Computed values

[AM05] cubic Fe2CoSi (space group F-43m, No. 216), on the lattice of Fe2CoGe: density of states within about 0.2 eV of the Fermi energy = 0.477 states/eV per atom, mean magnitude of the group velocity on the Fermi surface = 3.591 10⁵ m/s, spin polarisation in the vicinity of the Fermi level = 33.67 %, largest local spin magnetic moment μ_spin = 2.633 μ_B
[r2SCAN meta-GGA] trigonal TiNbNi2Zn2 (space group P-3m1, No. 164), at 20 GPa: lowest ω_opt(Γ) (< 0 if imaginary) = 107.6 cm⁻¹
[r2SCAN meta-GGA] rhombohedral MgCaO2 (space group R3m, No. 160), at 4 GPa: static dielectric constant κ = 6.4
[HSE06 hybrid DFT] Zn7S6Te (space group Imm2): density ρ = 4.372 g/cc, average nearest-neighbor distance ⟨dNN⟩ = 2.369 angstrom, unit-cell parameter a = 3.913 angstrom, cell parameter along the b axis = 27.41 angstrom, cell length c = 5.507 angstrom, average distance between S and its 4 nearest neighbours = 2.363 angstrom